First-principles data

* the transition state for diffusion of N into the Si-terminated C49-TiSi2(021) surface, axes a < c < b, the most weakly bound atom of an adsorbed layer of 4.9 N atoms/nm² (4 per cell), with the others left on the surface, between its most stable site on the surface and that up to 2.37 Å deep: rev-vdW-DF2 (remark: the real surface would probably be partly covered by its own adatoms) height of N above the clean surface's top atoms -0.53 Å, distance from N to the nearest Si 1.81 Å, distance from N to the nearest Ti 1.98 Å, distance from N to the nearest other N of the layer 2.57 Å, Bader charge of N -1.84 e
* first-order saddle point for N diffusion into the stepped Rh(211) surface, 5.6 nitrogen atoms per square nanometre adsorbed (4 per cell), the most weakly bound one between its most stable site up to 2.15 Å deep and its most stable site 2.15 to 4.3 Å deep, the others staying on the surface: rev-vdW-DF2 height of N above the clean surface's top atoms -3.30 Å, distance from N to the nearest Rh 1.82 Å, distance from N to the nearest other N of the layer 4.27 Å, Bader charge of N -0.75 e
* subsurface N interstitial in Si-terminated h-MoSi2(10-11), least tightly bound of 4 adsorbed N per cell (5.6 per nm²), incorporated at its most favorable site up to 2.15 Å into the slab, with the others kept on the surface: rev-vdW-DF2 (remark: the layer reconstructs the surface, and other reconstructions may be lower; metastable, as a structure with another adatom moved lies lower) height of N above the clean surface's top atoms -0.70 Å, distance from N to the nearest Si 1.74 Å, distance from N to the nearest Mo 2.10 Å, distance from N to the nearest other N of the layer 2.69 Å, Bader charge of N -1.89 e